First-principles data

| Crystal | Space group | Case | Method | Result |
|---|---|---|---|---|
| V2Fe3Ge2 | R3m | (01-12) surface, ending in 2 V over 2 Fe | r2SCAN | work function 3.79 eV |
| K2HgCl4·H2O | Pbam | (0 1 0)-oriented surface, top layer KCl2, then K, from the bulk band edges | HSE06 | VBM depth below vacuum 6.68 eV |
| Ta4VMn5 | P4/mmm | (110) surface, ending in Ta4VMn5 over Ta4VMn5 | r2SCAN | isotropic surface stress f (tensile positive) 1.9 N/m |
| AgIn2PSe2 | I-4m2 | In-site Sn, in the growth limit that most favours this defect | r2SCAN+rVV10 with HSE06 band edges | energy of formation for net charge +1 with the electron chemical potential at the VBM 0.12 eV; energy of formation for net charge 0 with the electron chemical potential at the VBM 0.96 eV; energy of formation for net charge -1 with the electron chemical potential at the VBM 2.38 eV |